Computed values

[r2SCAN ΔSCF on r2SCAN+rVV10 geometries] Ru(0001) slab with an ordered (2×2) overlayer of O adatoms in threefold hcp positions (¼ monolayer), surface Ru atom (bonded to H, O and 9 Ru; 1.1 Å below the adsorbate-free surface's top heavy atom) beside the adsorbed product of the step MeOH → OMe* + H* (MeOH dissociates at a bond to H), coverage = 0.99/nm2 (remark: the product may have lower forms): Ru 3d5/2 binding energy (referenced to the Fermi level, calibrated to one measured line) = 280.00 eV, Ru 3d5/2 relative binding energy (substrate line set to zero) = 0.01 eV, initial-state term of ΔEB(Ru 3d5/2) relative to the substrate line = 0.10 eV, core-hole screening contribution to the Ru 3d5/2 BE shift relative to the substrate signal = -0.09 eV